Calculated properties

MoGe11N16 (space group P2/m)
functional: MS0
maximum site-projected spin moment: 1.606 μ_B